Calculated properties

AlN (aluminium nitride), pair made of a titanium atom occupying an aluminum lattice site and a lithium atom occupying an aluminum lattice site, charge -2, spin 1/2, about Cs symmetry, nucleus: Li with 4 N at 1.99 to 2.08 Å, part of the defect, 2.9 Å from the atom with the most spin by HSE06 -> isotropic ⁷Li hyperfine coupling a -0.28 MHz, axial ⁷Li hyperfine coupling b (A∥ = a + 2b) 1.21 MHz, quadrupole coupling eQVzz/h of ⁷Li -0.12 MHz, net spin on the atom (in its Voronoi cell) 0.004 electrons